Simulation summary

Rb4EuSi2Se6 (space group C2, #5) / DFT-PBE / formation enthalpy: -1.13 eV atom⁻¹
Cs2CdI4 (space group I-42d) / r2SCAN+rVV10 / theoretical min. direct gap: 3.01 eV
K2HgS2 (space group Pbcm, #57) / DFT-r2SCAN / mass density: 3.68 g cm⁻³ / formation energy with respect to competing phases: -54 meV/atom / cohesive energy per atom: 2.63 eV atom⁻¹
K2Na2PdSe4 (space group Cmmm, #65) / r2SCAN+rVV10 / magnetization M: 0.00 μ_B/atom
Li3Fe6Ge4 (space group P6/mmm) / DFT-r2SCAN / mass density: 5.90 g cm⁻³ / formation energy with respect to competing phases: 110 meV/atom / cohesive energy per atom: 3.78 eV atom⁻¹ / Fermi-level density of states: 0.23 per eV per atom
Co4I3Br3Cl2 (space group P2, #3) / r2SCAN+U+rVV10 / max. atomic moment: 2.55 μ_B / magnetization: 0.00 T / energy advantage of parallel spin alignment over the best alternative arrangement: -27 meV per magnetic atom
HfTiCo4Si2 (space group P4/mmm, #123) / DFT-r2SCAN / volume: 12.3 Å3/atom
TlYTe2 (space group P6_3/mmc, #194) / DFT-HSE06 / theoretical E_g: 1.18 eV
ScIr3B2 (space group P6/mmm) / DFT-PBE / volume: 13.1 Å3/atom
CrMn (space group Pm-3m, #221) / DFT-PBE / mass density: 7.93 g cm⁻³ / formation energy with respect to competing phases: 85 meV/atom / cohesive energy per atom: 3.93 eV atom⁻¹ / Fermi-level density of states: 1.45 per eV per atom
KCr2OF5 (space group P4/mmm, #123) / DFT-PBE / max. atomic moment: 2.17 μ_B / magnetization: 0.00 T / energy advantage of parallel spin alignment over the best alternative arrangement: -154 meV per magnetic atom
FeGe2 (iron digermanide) (space group I4/mcm, #140), compare: elements / DFT (LDA) / V_0 (LDA): 13.34 Å3/atom / LDA-calculated formation enthalpy ΔH_f at 0 K: -0.128 eV atom⁻¹ / LDA max. site moment: 1.15 μ_B